First-principles data

We ran PBEsol on orthorhombic V-Rh compound V₂Rh₃ in Immm, orthorhombic and found that its Debye temperature from elastic wave velocities is 439.3 K.
We ran MACE-MPA-0 (machine-learned potential) on InGa4BP6 in Cm and found that its Debye temperature from elastic wave velocities is 374.2 K.
When rhombohedral Ba-Ag-Zn compound BaAgZn₂ in R3m, rhombohedral is calculated with PBEsol, the Debye temperature from elastic wave velocities is 178.8 K.
When monoclinic tungsten titanium oxide WTiO₄ in P2₁, monoclinic is calculated with PBEsol, the Debye temperature from elastic wave velocities is 562.9 K.
When monoclinic zirconium tantalum platinum germanide ZrTa₃Pt₂Ge₄ in Cm, monoclinic is calculated with r2SCAN, the Debye temperature from elastic wave velocities is 247.3 K.
We ran SevenNet-l3i5 (machine-learned potential) on tetragonal gallium tin arsenide GaSn₂As in I4̄2d, tetragonal and found that its Debye temperature from elastic wave velocities is 123.7 K.
We ran PBEsol on tetragonal V-Ni-Ga compound VNiGa₂ in P4/mmm, tetragonal and found that its Debye temperature from elastic wave velocities is 409.4 K.
When monoclinic Ir-Ni-Ag compound IrNiAg₅ in Cm, monoclinic is calculated with MACE-MPA-0 (machine-learned potential), the Debye temperature from elastic wave velocities is 239.0 K.